First-principles data

Bi$_{3}$Ba$_{5}$O (100) (space group I4/mcm, tetragonal), outermost layer 2 Ba, subsurface Bi, from the bulk band edges by r²SCAN+rVV10 -> CBM depth below vacuum 1.69 eV
YCu2O4 (space group I41/a), (211) surface, ending in Cu over O, from the bulk band edges by HSE -> CBM depth below vacuum 3.97 eV
norsethite BaMgC$_{2}$O$_{6}$ (0001) (space group R$\bar{3}$m, rhombohedral), outermost layer half a layer of Ba, subsurface CO$_{3}$, from the bulk band edges by HSE -> ionization potential 4.57 eV
Y$_{4}$N$_{2}$Te$_{3}$ (001) (space group P2$_{1}$/c, monoclinic), outermost layer Te, subsurface 2 Te by r²SCAN+rVV10 -> shift of the outer Te atoms toward the vacuum, relative to the slab midplane 0.71 Å
Ga$_{4}$Sb$_{3}$As (space group I$\bar{4}$2m, tetragonal), As self-interstitial by r²SCAN+rVV10 with HSE06 band edges -> ZPL (e⁻ capture at q = 0) 0.50 eV, structural relaxation energy after a defect of charge 0 captures an electron 0.29 eV, mean phonon energy ħω for electron capture at q = 0 14 meV, lower bound on the HR factor for electron capture at charge 0 20.1, classical barrier height E$_{b}$ for radiationless electron capture at defect charge 0 0.04 eV
Co₂HoGe₂ (space group I4/mmm), (103) surface, Co-terminated, with Ge beneath by r²SCAN -> work function 4.39 eV
α-zirconium phosphate (Zr(HPO$_{4}$)$_{2}$·H$_{2}$O), O vacancy, 4e site, x = 0.26, y = 0.73, z = 0.77, in the growth limit that most favours the defect by r²SCAN+rVV10 with HSE06 band edges (remark: further charges may be stable; The perfect crystal gains by a distortion that a defect or a carrier set off in another calculation, so it is probably unstable at 0 K, and these numbers are for the undistorted form) -> defect formation energy E^f for a mid-gap Fermi level 1.67 eV
BeCu$_{2}$SiTe$_{4}$ (102) (space group I$\bar{4}$2m, tetragonal), outermost layer BeCu2SiTe4, subsurface BeCu2SiTe4, from the bulk band edges by HSE -> CBM depth below vacuum 4.29 eV
Sr2RhSbO6 (space group P21/c), La on Sr's site by HSE -> E(1+/0) - E$_{VBM}$ 1.93 eV, E$_{CBM}$ - E(1+/0) 0.10 eV
BaSi$_{2}$O$_{2}$N$_{2}$ (space group Pbcn, orthorhombic), Al on the Si site by r²SCAN with HSE06 band edges (remark: further charges may be stable) -> E(0/1−) - E$_{VBM}$ 1.08 eV, E$_{CBM}$ - E(0/1−) 3.36 eV
4H-SiC, N–vacancy pair moving on the Si sublattice, charge state +1 by HSE (remark: In r2SCAN a form with the empty site further from the guest, or the host further rearranged, lies up to 0.9 eV below the lowest compact form; In r2SCAN the search met a form with two or more host atoms on other elements' sites, 7.3 eV under the path's top; The program warned of excitonic_instability at the lowest form or on the highest hop, so an electronic state may not be the lowest; At the highest saddle the closed shell isn't the lowest electronic state; In earlier runs, with structures that HSE06 relaxed itself, its barrier was 7.64 eV, so r2SCAN's may not suit this or the later methods; this method missed its lab check) -> diffusion barrier in the (0 0 1) plane 7.28 eV
As$_{2}$Se$_{3}$ (space group P$\bar{1}$, triclinic) by r²SCAN+rVV10 with HSE06 band edges -> p-type limit of E$_{F}$ − E$_{V}$ -0.48 eV
molysite (FeCl3) (space group R-3), (10-17) surface, ending in Cl over Fe by r²SCAN+U+rVV10 -> sphere-integrated magnetic moment of the topmost iron atoms 3.85 Bohr magnetons
Zn3BeO4 (space group Pmn21), Zn vacancy, site 2a at 0 0.15 0, in the growth that favours it most by r²SCAN with HSE06 band edges -> ΔE$_{f}$(q = +2) with the Fermi energy at the VBM 3.51 eV, ΔE$_{f}$(q = +1) with the Fermi energy at the VBM 4.15 eV, ΔE$_{f}$(q = 0) with the Fermi energy at the VBM 4.74 eV, ΔE$_{f}$(q = -1) with the Fermi energy at the VBM 4.91 eV, ΔE$_{f}$(q = -2) with the Fermi energy at the VBM 6.58 eV
zinc-blende AlAs (space group F-43m), Al migration by the interstitial mechanism, charge: 3, path: the easiest by r²SCAN on a learned potential's paths -> E$_{mig}$ 1.09 eV
BaBPO$_{5}$ (space group P3$_{2}$21, trigonal), B vacancy, defect formation energy minimized over growth conditions by r²SCAN with HSE06 band edges -> ΔE$_{f}$(q = +1) with the Fermi energy at the VBM 2.86 eV, ΔE$_{f}$(q = 0) with the Fermi energy at the VBM 4.29 eV, ΔE$_{f}$(q = -1) with the Fermi energy at the VBM 6.93 eV, ΔE$_{f}$(q = -2) with the Fermi energy at the VBM 9.06 eV, ΔE$_{f}$(q = -3) with the Fermi energy at the VBM 12.18 eV